DFT results

Yb2OS2 (P21/c) / DFT-r2SCAN / ⟨V_Bader⟩(Yb) 13.7 Å^3 / ⟨V_Bader⟩(O) 12.8 Å^3 / ⟨V_Bader⟩(S) 26.5 Å^3
Ba5Au4 (P21/c) / DFT-r2SCAN / ⟨V_Bader⟩(Ba) 31.8 Å^3 / ⟨V_Bader⟩(Au) 41.5 Å^3